First-principles data

atomic H adsorbed on Ir(211) precovered with 9.1 H per nm² (1.09 nm² cell) was studied in r2SCAN+rVV10//rev-vdW-DF2 (remark: the same calculation in rev-vdW-DF2 missed its lab check on clean surfaces), where its formation energy w.r.t. H₂ gas equals -0.59 eV and its change in adsorption energy relative to the clean surface (positive = weaker binding) equals 0.33 eV.